Simulation summary

1. Ba3O2Se [P-3m1]: SevenNet-0 (machine-learned potential) bulk modulus 55 GPa
2. BiNa3Se4 [I-43m]: DFT (LDA) bulk modulus 24 GPa